Computed values

Compound & System & Functional & Remark & Result \\
\hline
(111) surface of silicon with every outermost atom terminated by a single hydrogen atom & etch step (*Si)3Si(OH) + H2O(g) + H2O(g) → (*Si)2Si(OH)2 + *SiH + H2O(g) (H2O breaking the Si-Si back bond, with a second H2O as the proton's relay), supercell cross-section 1.15 nm² & rev-vdW-DF2//r²SCAN+rVV10 & r2SCAN+rVV10 missed its lab check on barriers & reaction barrier measured from the adsorbed initial state 2.36 eV; barrier height relative to the separated reactants 1.50 eV; reverse barrier from the adsorbed products 1.78 eV \\
methylated amorphous SiO2 (a model of SiOCH), with 2.8 Si-CH3 and 1.4 OH per nm² & reaction O-H* + Ru(acac)2(CO)2 → O-Ru(acac)(CO)2* + Hacac (Ru(acac)2(CO)2 = bis(acetylacetonato)dicarbonylruthenium), 1.45 nm² cell & HSE06-D3(BJ)//r²SCAN+rVV10 & r2SCAN+rVV10 missed its lab check on barriers; one patch of a glass that a learned potential made; the slab may have a lower form & energy barrier with respect to the adsorbed state 1.13 eV; TS energy relative to separated reactants -0.05 eV \\